DFT results

Q: What does DFT-LDA give for tetragonal NbNO (I4<sub>1</sub>md) (remark: doubtful: it includes the strain energy of another functional's geometry)?
A: The formation energy is -2.01 eV per atom.

Q: What does rev-vdW-DF2 give for Si3Ge2Sn (Cm)?
A: The formation energy is 0.12 eV per atom.

Task: estimate the AM05 result for La2SO6 (C2/c) (remark: doubtful: it includes the strain energy of another functional's geometry).
Answer: formation energy -2.74 eV per atom

Task: estimate the r²SCAN result for rhombohedral CdGe<sub>3</sub>S<sub>4</sub> (R3m) (remark: doubtful: it includes the strain energy of another functional's geometry).
Answer: formation energy -0.31 eV per atom